First-principles data

HSE06 hybrid DFT predicts that BaCN2 (space group R-3m) has a heat of formation of -0.83 eV atom⁻¹. Experiment gives BaCN2 (phase not stated) a formation enthalpy of -63.8 kcal/mol (298 K).

r²SCAN+U+rVV10 gives CoF36Mo3O4Sb4 (space group P1, triclinic) a heat of formation of -2.27 eV atom⁻¹.

r²SCAN0 gives Hf5O36Sr24Ti (space group P-3, trigonal) a heat of formation of -3.21 eV atom⁻¹.

r2SCAN meta-GGA predicts that Cu9Au5 (space group R-3m) has a heat of formation of 0.06 eV atom⁻¹.

r2SCAN meta-GGA predicts that AlC4Zr3 (space group Pm-3m, cubic) has a heat of formation of -0.49 eV atom⁻¹.

r²SCAN0 gives magnesium hexafluorozirconate (space group Fm-3m, cubic) a heat of formation of -4.09 eV atom⁻¹.

r2SCAN meta-GGA gives O2Sc2Sn (space group I4/mmm, tetragonal) a heat of formation of -2.68 eV atom⁻¹.

r²SCAN+rVV10 predicts that AuRh (space group P4/mmm, tetragonal) (nonmagnetic calculation) has a heat of formation of 0.24 eV atom⁻¹.

HSE06 hybrid DFT predicts that GeMg6O8 (space group Fm-3m, cubic) has a heat of formation of -2.61 eV atom⁻¹.

r2SCAN meta-GGA predicts that NaGdO2 (space group R-3m) has a heat of formation of -2.93 eV atom⁻¹.

r2SCAN meta-GGA gives Hf3Se2 (space group I4/mmm, tetragonal) a heat of formation of -1.07 eV atom⁻¹.

r²SCAN+rVV10 predicts that K3Ca2Cl7 (space group I4/mmm) has a heat of formation of -2.52 eV atom⁻¹.

r2SCAN meta-GGA predicts that Ba3O6Se (space group C2/m, monoclinic) has a heat of formation of -2.23 eV atom⁻¹.

r2SCAN meta-GGA predicts that AgBaIn2Sn (space group I4mm, tetragonal) has a heat of formation of -0.50 eV atom⁻¹.

r2SCAN meta-GGA predicts that Hf2InNb (space group P4/mmm, tetragonal) has a heat of formation of -0.18 eV atom⁻¹.

r2SCAN meta-GGA predicts that MoRu3 (space group P-6m2, hexagonal) has a heat of formation of 0.06 eV atom⁻¹.